Computed values

v2-sregTM gives a neutral Sr monovacancy in Al6Zn2Sr in P4/mmm (36-atom cell) a density of states within about 0.4 eV of the Fermi level of 0.418 states/eV per atom.
DFT (PBEsol) gives a Sc substitutional on Zr (13-fold site) in Sn2CoZr6 in P-62m (1 in 18) a density of states within about 0.4 eV of the Fermi level of 1.046 states/eV per atom.
DFT (r2SCAN) gives a Cd substitutional on Cu in CuPdF6 in R-3 (1 in 4) (remark: doubtful: the cells may differ in a second way, such as a distortion that only some of them made, so their differences needn't come from the stated change) a density of states within about 0.4 eV of the Fermi level of 0.175 states/eV per atom.
hybrid DFT (HSE06) predicts that a neutral Ag monovacancy in Ag4Pd2Ca in I4/mmm (28-atom cell) has a density of states within about 0.4 eV of the Fermi level of 0.258 states/eV per atom.
AM05 predicts that a Pt substitutional on Ru (next to 5 Ni, 3 Ru and 6 Si) in NiRuSi in P3m1 (16.7% Pt) has a density of states within about 0.4 eV of the Fermi level of 0.602 states/eV per atom.
DFT (PBEsol) predicts that AlCu2Pt2 in R-3m has a density of states within about 0.4 eV of the Fermi level of 0.597 states/eV per atom.
hybrid DFT (HSE06) predicts that a neutral Co antisite on the Ir site in Co3IrSi2 in Pmc21 (24-atom cell) has a density of states within about 0.4 eV of the Fermi level of 0.215 states/eV per atom, a spin polarisation near the Fermi level of 2.83 %, a net spin moment of the cell of 14.72 μB and a largest spin moment on one atom of 1.766 μB.
HSE12s predicts that Ti5Sc3N8 in R-3m has a density of states within about 0.4 eV of the Fermi level of 0.263 states/eV per atom.
r2SCAN+SOC predicts that Sc5As4Se in I4/m has a density of states within about 0.4 eV of the Fermi level of 0.254 states/eV per atom.
DFT (PBEsol) gives a neutral Al self-interstitial in Al7Ag in P4/mmm (32-atom cell) a density of states within about 0.4 eV of the Fermi level of 0.362 states/eV per atom.
r2SCAN+rVV10 predicts that WGeSi in Fmm2 has a density of states within about 0.4 eV of the Fermi level of 0.154 states/eV per atom.
hybrid DFT (HSE06) predicts that As on a lattice site in Ru (1 in 36) has a density of states within about 0.4 eV of the Fermi level of 0.629 states/eV per atom.
DFT (r2SCAN) gives a neutral Sb self-interstitial in La5PSb4 in I4/mmm (30-atom cell) a density of states within about 0.4 eV of the Fermi level of 0.276 states/eV per atom.
DFT (r2SCAN) predicts that an Y substitutional on Ba in BiBa4Se2 in I41/amd (1 in 16) has a density of states within about 0.4 eV of the Fermi level of 0.661 states/eV per atom.
r2SCAN+SOC predicts that a neutral N monovacancy (site 2 of 2) in Zr2Y3N4 in P-3m1 (36-atom cell) has a density of states within about 0.4 eV of the Fermi level of 0.394 states/eV per atom.
DFT (r2SCAN) gives a neutral Mg antisite on the In site in InMg2SrGe in I4mm (25-atom cell) a density of states within about 0.4 eV of the Fermi level of 0.247 states/eV per atom.
r2SCAN+rVV10 predicts that Ni9TiSc2 in P4/mmm has a density of states within about 0.4 eV of the Fermi level of 0.833 states/eV per atom.
hybrid DFT (HSE06) predicts that Al substituting for B (8-fold site) in CaW2B6 in Immm (1 in 18) has a density of states within about 0.4 eV of the Fermi level of 0.241 states/eV per atom.
DFT (LDA) gives GaAl2Zn2AuY3 in Amm2 a density of states within about 0.4 eV of the Fermi level of 0.503 states/eV per atom.
DFT (r2SCAN) predicts that ZnNiCoTi in F-43m has a density of states within about 0.4 eV of the Fermi level of 0.731 states/eV per atom.
MS0 predicts that VZrN2 in P3m1 has a density of states within about 0.4 eV of the Fermi level of 0.546 states/eV per atom.
N12 gives AuBe12 in I4/mmm a density of states within about 0.4 eV of the Fermi level of 0.234 states/eV per atom.
r2SCAN+SOC gives a neutral Sr vacancy (site 4 of 4) in Sr7In3O2 in P2/m (24-atom cell) a density of states within about 0.4 eV of the Fermi level of 0.485 states/eV per atom.
DFT (r2SCAN) predicts that hcp Hf in P63/mmc has a density of states within about 0.4 eV of the Fermi level of 0.813 states/eV per atom.
SCAN gives Nb2BGe in P63/mmc a density of states within about 0.4 eV of the Fermi level of 0.443 states/eV per atom.
DFT (PBEsol) predicts that Hf4SnGe in P4/mcc has a density of states within about 0.4 eV of the Fermi level of 0.493 states/eV per atom.
HSE12s gives a neutral Mg antisite on the Al site in AlY2MgN in P4/mmm (40-atom cell) a density of states within about 0.4 eV of the Fermi level of 0.191 states/eV per atom.
BEEF-vdW predicts that Nb4Pd3Pt9 in Cm has a density of states within about 0.4 eV of the Fermi level of 0.606 states/eV per atom and an energy of mixing from NbPt3 and NbPd3 in the Pmmn structure of -14.74 meV/atom.
hybrid DFT (HSE06) gives TaTi3C2 in R-3m a density of states within about 0.4 eV of the Fermi level of 0.531 states/eV per atom.
BEEF-vdW predicts that Sn substituting for Ti in Ti2AlC MAX phase in P63/mmc (1 in 16) has a density of states within about 0.4 eV of the Fermi level of 0.399 states/eV per atom.
OFR2 predicts that a Ga substitutional on Al (site 2 of 3) in Al3NiPt2 in R3m (16.7% Ga) has a density of states within about 0.4 eV of the Fermi level of 0.496 states/eV per atom.
vdW-DF gives Lu substituting for Ti in 1T-TiSe2 in P-3m1 (25% Lu) a density of states within about 0.4 eV of the Fermi level of 0.290 states/eV per atom.